{"formula": "ordered PbS₀.₂₅Se₀.₅Te₀.₂₅", "sg": "R3m, #160", "case": "sodium atom occupying a lead lattice site (next to 3 Se and 3 Te), substitution level 1/16", "xc": "DFT (r2SCAN)", "substitution energy [eV]": -0.50}
{"formula": "TiNbWAl₅", "sg": "P4/mmm, #123", "case": "tantalum atom occupying a tungsten lattice site, substitution level 1/4", "xc": "OFR2", "remark": "doubtful: it includes the strain energy of another functional's geometry", "substitution energy [eV]": -0.96}
{"formula": "ordered Sc₀.₂₅In₀.₂₅Al₀.₅N", "sg": "C2/m, #12", "case": "mercury atom occupying an aluminum lattice site, substitution level 1/8", "xc": "MACE-MPA-0 (machine-learned potential)", "substitution energy [eV]": 5.98}
{"formula": "NaPt₃O₄", "sg": "Pm3̄n, #223", "case": "nitrogen atom occupying an oxygen lattice site, substitution level 1/16", "xc": "DFT (PBEsol)", "substitution energy [eV]": 2.18}